Task: estimate the r2SCAN+U result for Li₄CeCu₃F₁₂ (Im3̄).
Answer: EFG Vzz (Li) 0.05 ×10²¹ V/m², lithium electric field gradient (EFG) asymmetry parameter 0.00, absolute value of the nuclear quadrupole coupling constant of lithium 0.051 MHz, highest ν_NQR(Li) 0.025 MHz, EFG Vzz (Ce) 0.00 ×10²¹ V/m² and EFG Vzz (Cu) -6.52 ×10²¹ V/m²

Q: What does DFT (r2SCAN) give for La3OsO8 (P-1)?
A: The Curie–Weiss temperature is -49 K.

Task: estimate the r2SCAN+U shifted to the HSE06 gap result for Eu2Co3O8 (C2/m).
Answer: calculated onset–gap separation (E_onset − E_gap) 0.01 eV, lowest photon energy with direct absorption coefficient α_dir ≥ 10 μm⁻¹ 2.23 eV, direct contribution to the absorption coefficient at 589 nm 0.00 per μm and ideal solar cell efficiency for a 0.5 μm thick absorber with direct absorption only 17.8 %

Task: estimate the DFT (r2SCAN) result for LaRhAsN (P4/nmm).
Answer: E_f -1.08 eV/atom

Q: What does DFT (r2SCAN) give for CaMg₂Zn (Cmcm)?
A: The E_f is -0.18 eV/atom.

Task: estimate the DFT (r2SCAN) result for ordered Hf₀.₂₅Zr₀.₇₅ (Pmmn).
Answer: hafnium 5d occupation number per atom 3.0, hafnium 5d band centre (filled states only, Fermi level at zero) -1.61 eV, zirconium 4d occupation number per atom 3.1 and zirconium 4d band centre (filled states only, Fermi level at zero) -1.61 eV

Task: estimate the r2SCAN shifted to the HSE06 gap result for Mg₄SnS₆ (Cc).
Answer: lowest photon energy with direct absorption coefficient α_dir ≥ 1 μm⁻¹ 3.60 eV, calculated onset–gap separation (E_onset − E_gap) 0.17 eV, lowest photon energy with direct absorption coefficient α_dir ≥ 10 μm⁻¹ 4.11 eV, direct contribution to the absorption coefficient at 589 nm 0.00 per μm and ideal solar cell efficiency for a 0.5 μm thick absorber with direct absorption only 1.0 %

Q: What does DFT (r2SCAN) give for Hf₂Ti₃Cu₂ (R3m)?
A: The shortest Ti–Cu bond length is 2.51 Å and the shortest Hf–Cu bond length is 2.73 Å.